Simulation summary

hybrid DFT (HSE06) run on K4BaU3O12 [Im-3m] finished: theoretical direct band gap = 3.91 eV, theoretical band-gap energy (incl. SOC) = 3.17 eV, theoretical minimum vertical band gap in the presence of SOC = 3.17 eV
hybrid DFT (HSE06) run on orthorhombic BaCe2NpN5 [Immm] finished: theoretical direct band gap = 0.52 eV
hybrid DFT (HSE06) run on tetragonal NaMgSb [P4/nmm] finished: theoretical direct band gap = 1.71 eV, theoretical band-gap energy (incl. SOC) = 1.38 eV, theoretical minimum vertical band gap in the presence of SOC = 1.50 eV
r2SCAN+rVV10 run on RbPbCuCl6 [C2] finished: theoretical direct band gap = 0.42 eV, theoretical band-gap energy (incl. SOC) = 0.36 eV